LuU2N3 (space group I4/mmm)
functional: PET-OMat, harmonic, on a structure that the potential relaxed and DFT didn't
frequency of the softest zone-centre optic mode with a machine-learning interatomic potential (negative when imaginary): 32 1/cm
highest zone-centre mode wavenumber from an ML force field neglecting LO/TO splitting: 504 1/cm
minimum phonon frequency over cell-doubling q-points with a machine-learned interatomic potential (negative values denote imaginary frequencies): 15 1/cm
largest imaginary phonon frequency from a machine-learning potential (given as negative, 0 if none): 0 1/cm
maximum phonon frequency (machine-learning potential): 517 1/cm
mean phonon frequency ⟨ω⟩ (MLIP): 261 1/cm